First-principles data

[DFT (PBEsol)] Au3InBi (space group P2/m): calculated bandgap = 0.00 eV
[DFT (PBEsol)] TaWMo2Si8 (space group Cmm2): calculated bandgap = 0.00 eV
[hybrid DFT (HSE06)] CdHgSe2 (space group P3m1): calculated bandgap = 0.63 eV
[DFT-LDA] tetragonal Cu2ZnSnO4 (space group P4mm, no. 99): calculated bandgap = 0.00 eV
[GLLB-SC] triclinic In3AlP3As (space group P1, no. 1): calculated bandgap = 1.89 eV
[DFT (PBEsol)] rhombohedral InAl2P3 (space group R3, no. 146): calculated bandgap = 1.59 eV
[HSE06@PBE] monoclinic SiO2 (space group Cc, no. 9), -3.6% uniaxial deformation along [010]: calculated bandgap = 7.63 eV [experimental value: unstrained SiO2 (phase not stated): band gap = 9.0 eV (indirect)]
[HSE06@PBE] pyrochlore-type In2Si2O7, under an applied pressure of 6 GPa: calculated bandgap = 3.89 eV
[DFT (PBE)] orthorhombic Co4HfZrSi4 (space group Cmmm, no. 65), +3.6% shear, axes [010] and [100]: calculated bandgap = 0.00 eV
[RPBE+D3] monoclinic InGaSeTe (space group Cm, no. 8), biaxial ε∥ = -0.75%, (100) plane: calculated bandgap = 0.37 eV
[LDA (VWN)] ZnCd3Se4 (space group P-43m): calculated bandgap = 0.47 eV
[DFT (PBEsol)] monoclinic Pb3Hf2SnO9 (space group Cm, no. 8): calculated bandgap = 2.96 eV
[DFT-LDA] GeSb2Se4, two-dimensional (2D) nanosheet (remark: doubtful: the gap is so narrow that the bands may be crossed or inverted): calculated bandgap = 0.03 eV
[GW (G0W0 from PBE)] orthorhombic BaTiO3 (space group Amm2, no. 38): calculated bandgap = 3.55 eV [experimental value: BaTiO3 (perovskite, P4mm): band gap = 3.3 eV (approximate)]
[vdW-DF-cx] rhombohedral ordered Mg0.5Zn0.5O (space group R-3m, no. 166), biaxial ε∥ = -4.5%, (0001) plane: calculated bandgap = 2.88 eV [experimental value: Mg0.5Zn0.5O (alloy): band gap = 4.5 eV (film)]
[HSE06@PBE] ordered In0.75Ga0.25S, two-dimensional (2D) nanosheet, with the lattice vectors of In3GaSe4: calculated bandgap = 2.01 eV
[HSEsol] monoclinic YScSi2O7 (space group C2, no. 5): calculated bandgap = 6.70 eV
[GLLB-SC] cubic ordered Sc0.25Al0.75N (space group Pm-3m, no. 221), +3% axial strain along [110] at fixed cross-section: calculated bandgap = 3.92 eV
[MS2] rhombohedral K4CdP2 (space group R-3m, no. 166), -0.8% uniaxial deformation along [11-20]: calculated bandgap = 1.16 eV
[DFT (PBEsol)] tetragonal NdInOS (space group P4/nmm, no. 129): calculated bandgap = 0.00 eV
[hybrid DFT (HSE06)] pyrochlore Bi2Os2O7, (001) biaxial strain, ε∥ = +1.5%, ε⊥ = 0: calculated bandgap = 0.00 eV
[revPBE] wurtzite MgO: calculated bandgap = 3.41 eV [experimental value: MgO (phase not stated): band gap = 7.8 eV (bulk value, approximate)]
[HSE06@PBE] Ga3AlN4 (space group P3m1): calculated bandgap = 3.39 eV [experimental value: Al0.25Ga0.75N (alloy): optical gap = 4.2 eV (film, nanostructure, 10 K, approximate absorption edge, waveguide layer in GaN quantum dot heterostructure, photoluminescence excitation)]
[DFT (PBE)] tetragonal HfCoNiSi2 (space group I-4m2, no. 119): calculated bandgap = 0.00 eV